{"formula": "rutile GeO2", "case": "Ga at the Ge position adjacent to an O vacancy, charge 0, spin 1/2, about Cs symmetry, nucleus: Ge with 5 O at 1.79 to 1.85 Å, 3.63 Å from the atom with the most spin", "xc": "HSE06 hybrid DFT", "remark": "this charge is never the stable one; the isotropic part lacks core polarization", "⁷³Ge principal hyperfine coupling constant of smallest magnitude [MHz]": -17.5, "⁷³Ge principal hyperfine coupling constant of intermediate magnitude [MHz]": -17.6, "largest-magnitude principal value of the ⁷³Ge hyperfine tensor [MHz]": -21.2}
{"formula": "diamond-cubic Ge", "sg": "Fd-3m", "case": "In on Ge's site next to N on Ge's site, at the measured lattice, charge -1, spin 1/2, about C3v symmetry, nucleus: Ge with 4 Ge at 2.45 to 2.46 Å, 8.27 Å from the atom with the most spin, mean of 6 alike", "xc": "HSE06 hybrid DFT", "remark": "the cell is far too small for this state; sensitive to the k-mesh; the isotropic part lacks core polarization", "⁷³Ge principal hyperfine coupling constant of smallest magnitude [MHz]": -13.4, "⁷³Ge principal hyperfine coupling constant of intermediate magnitude [MHz]": -13.6, "largest-magnitude principal value of the ⁷³Ge hyperfine tensor [MHz]": -14.3}
{"formula": "diamond cubic Si", "case": "substitutional Ge dopant adjacent to a substitutional S dopant, charge +1, spin 1/2, about C3v symmetry, nucleus: Ge with 3 Si at 2.36 Å, part of the defect and with the most spin", "xc": "HSE06 hybrid DFT", "remark": "the isotropic part lacks core polarization", "⁷³Ge principal hyperfine coupling constant of smallest magnitude [MHz]": -32.9, "⁷³Ge principal hyperfine coupling constant of intermediate magnitude [MHz]": -32.9, "largest-magnitude principal value of the ⁷³Ge hyperfine tensor [MHz]": -88.1}
{"formula": "cubic Y2O3", "sg": "Ia-3", "case": "Ge on Y's site next to Zr on Y's site, charge +1, spin 1/2, on the Y site with 6 O at a mean 2.28 Å and the Y site with 6 O at a mean 2.28 Å, about C1 symmetry, nucleus: Ge with 3 O at 1.84 to 1.90 Å, part of the defect and with the most spin", "xc": "HSE06 hybrid DFT", "remark": "this charge is never the stable one; the isotropic part lacks core polarization", "⁷³Ge principal hyperfine coupling constant of smallest magnitude [MHz]": -835, "⁷³Ge principal hyperfine coupling constant of intermediate magnitude [MHz]": -836, "largest-magnitude principal value of the ⁷³Ge hyperfine tensor [MHz]": -884}